DFT results

Nb₂O₅ in non-crystalline form, reaction Nb-O + H2 → Nb-H + H-O of one molecule with one Nb-O bond, at one 3.99 Å bond picked for a low transition state, with the attacked Nb bonded to 6 O, and the leaving O to 2 Nb at angles of 55° and 167° to the bond
functional: PBE0-D3(BJ) on r²SCAN+rVV10 geometries
remark: not checked against measurements; a learned potential made the glass; other bonds change too; the search is unsure in glasses with a metal; counted from a lower form of the glass
encounter complex energy relative to the infinitely separated molecule and glass: -0.08 eV

dissociation of adsorbed O₃ into adsorbed O₂ and O on Ir(111) at an EtCp precoverage of 1.2 nm⁻², 1.61 nm² cell
functional: optB88-vdW//rev-vdW-DF2
remark: the same calculation in rev-vdW-DF2 missed its lab check on clean surfaces' barriers; no saddle, as the path falls straight to the products
energy of the highest point on the proposed reaction path with respect to the isolated adsorbed products: 2.11 eV
peak energy of the proposed reaction pathway with respect to the gaseous reactant: -3.02 eV

c-Si, native Si interstitial (Siᵢ), net spin 0 μB at charge +2 and 1 μB at charge +1
functional: HSE06 + one-dimensional multiphonon theory
remark: one charge is never the lowest (negative U); such values missed their lab check badly, and real capture can be far faster
direct nonradiative multiphonon hole capture cross section at room temperature, initial charge state +1: 4e-18 cm²
direct nonradiative multiphonon hole capture cross section at T = 150 K, initial charge state +1: 3.6e-19 cm²
direct nonradiative multiphonon hole capture cross section at T = 450 K, initial charge state +1: 1.2e-17 cm²
hole capture coefficient C_p at room temperature by direct multiphonon capture, initial charge state +1: 6.2e-11 cm³/s
local Arrhenius activation energy of the cross-section for capturing a hole at charge +1, near 300 K: 0.08 eV

amorphous Al₂O₃ with 7.2 OH groups/nm², N atom (bonded to 2 C and Zr; one of 3 alike) of intact adsorbed Zr(NMe2)4, coverage 0.45 per nm²
functional: PBEsol ΔSCF on r²SCAN+rVV10 geometries
remark: not checked against measurements; one small patch, and a learned potential made the glass; the surface is metastable, as it has a lower form; at best metastable, as a reacted form is lower
N 1s BE shift vs. N bonded to 2 C and Zr in TDMAZ vapor: 0.07 eV

a-In–Ga–Zn–O with cation ratio In:Ga:Zn = 5:1:3, O atom (neighbours Ga at 2.00 Å (which has 6 O), In at 2.14 Å (6 O), In at 2.19 Å (6 O), In at 2.25 Å (5 O)), defect-free, quenched sample 6
functional: r²SCAN
remark: not checked against measurements; a learned potential made the glass
O 1s BE shift (initial state only) vs. mean O BE of the defect-free film: 0.03 eV

2H-AlN, Pt-on-Al substitution (PtAl), net spin 1 μB at charge -2 and 0 μB at charge -3
functional: DD-r²SCAN
(-2/-3) charge transition level above the VBM: 4.83 eV
(-2/-3) charge transition level below the CBM: 1.81 eV

HfB₂ [P6/mmm], interstitial O atom (Oᵢ), most stable site, O next to 1 B, O taken from H2O with release of H2
functional: r²SCAN+rVV10 on rescaled r²SCAN geometries
remark: not checked against measurements
dissolution energy neglecting zero-point vibrations: 4.26 eV
heat of solution with the ZPE correction calculated in r2SCAN: 4.09 eV

oxygen vacancy close to the interface between SiO₂ and the polar faces of 4H-SiC (model 3), 5.2 Å into the amorphous SiO2 from interface 2, the C face, (000-1), of 4H-SiC against SiO2, at a site bonded to 2 Si
functional: TASK
remark: one site in one model; not converged with the cell's size; the same calculation in HSE06 missed its lab check
+2/0 CTL referenced to the 4H-SiC VBM: 0.26 eV

Ni3Si [Pm-3m], Fe migration by the vacancy mechanism, on Ni's site, paired with a vacancy of Ni, rich limits set by the pure elements or spontaneous vacancies, ignoring other compounds
functional: optB86b-vdW on r²SCAN geometries
remark: the same calculation in r2SCAN missed its lab check; an upper bound; diffusion in real samples may be far faster
activation energy of diffusion with equilibrium vacancies, Ni-rich: 2.53 eV
activation energy of diffusion with equilibrium vacancies, Si-rich: 1.93 eV

(101)-oriented alpha-cristobalite SiO₂ with a silanol number of 4.9 OH/nm2 (all single silanols), reaction La-O-H* + ZnEt2 → La-O-ZnEt* + C2H6 (next cycle's ligand exchange; following O-H* + LaCp3 → O-La(C5H5)2* + CpH and then O-La(C5H5)2* + H2O → O-La(C5H5)(OH)* + CpH and then O-La(C5H5)(OH)* + H2O → O-La(OH)2* + CpH; the grafted La is bonded to two O and two OH of the surface), 1.63 nm² cell
functional: r²SCAN+rVV10
remark: the starting surface has a lower form
zero-point energy correction to the transition-state energy relative to the separated reactants: -0.06 eV
ΔZPE (separated reactants → separated products): 0.06 eV

Si₂N₂O, primary N recoil, sinoite structure, axes c < b < a, bonded to 3 Si, 200-atom cell at 0 K, kicked along [-0.36 -1 0.1], 69° from pointing at a bonded neighbour, on a line that passes 0.2 Å from the O atom 4.1 Å ahead
functional: r²SCAN molecular dynamics
maximum PKA displacement at a recoil energy of 11.9 eV: 1.81 Å
maximum PKA displacement at a recoil energy of 14.3 eV: 2.25 Å
maximum PKA displacement at a recoil energy of 15.7 eV: 2.71 Å
maximum PKA displacement at a recoil energy of 17.2 eV: 4.18 Å

beta-Si₃N₄, vacancy-H pair (V_Si–Hᵢ), net spin 0 μB at charge -1 and 1 μB at charge -2, in a metastable form at charge -2
functional: r²SCAN
remark: one charge is never the lowest (negative U); such energies were too low in their lab check
vertical transition energy for radiative electron capture, initial charge state -1: 0.16 eV
vertical valence-band-to-defect transition energy, initial charge -1: 4.82 eV